Computed values

HSE06 on r2SCAN+rVV10 geometries gives a free-standing (001) film of 6 cation layers cut from polar orthorhombic (Pca21) Hf0.5Zr0.5O2 (polar axis c, Hf and Zr in alternate planes, with 2 × (O replaced by NH) on each face per 26 Å² cell, faces named by its polarization as cut) (remark: not checked against measurements; the film left that phase as it relaxed, and what it became depends on the search; sensitive to the arrangement of H; the k-mesh can miss a band edge) an electron affinity (polarization's positive face) of 1.14 eV and an electron affinity (polarization's negative face) of 1.13 eV.